Compound  Space group  System  Functional  Remark  Result
gaseous isopropoxodimethylaluminium dimer ([AlMe2(OiPr)]2)  -  C atom (bonded to 3 H and C; one of 4 alike), isolated molecule  HSE06 ΔSCF on r2SCAN+rVV10 geometries  its lab check passed, but lacked some of these elements  E_B(C 1s) (E_vac = 0, calibrated to one experimental line) 290.69 eV; C 1s core-level shift with respect to C bound to 4 H atoms in gaseous CH₄ -0.15 eV
monoclinic HfO2  P21/c  N on O's site next to interstitial H, on the O site with 3 Hf neighbours at a mean 2.08 Å, net spin 0 μB at charge +2 and 1 μB at charge +1  r²SCAN  one charge is never the lowest (negative U); one vibration describes it poorly; the host also self-traps holes; from an extrapolated curve; such barriers missed their lab check, and real ones can be far lower  Marcus barrier height for hole trapping at the defect with charge +1 0.37 eV